{"formula": "K2RuO2", "sg": "I4/mmm", "xc": "r2SCAN", "average volume per atom [Å^3/atom]": 21.8}